First-principles data

TaMo5 (C2/m) | PBEsol | lowest optical-branch frequency at the BZ center (negative for an imaginary mode): 155.4 cm^-1 | λ: 0.304 | average distance an electron travels between collisions at room temperature: 15.76 nm
BaCa2F6 (Immm, #71) | PBEsol | lowest optical-branch frequency at the BZ center (negative for an imaginary mode): 108.7 cm^-1 | orientationally averaged electronic relative permittivity εr,∞: 2.381 | mean long-wavelength refractive index: 1.543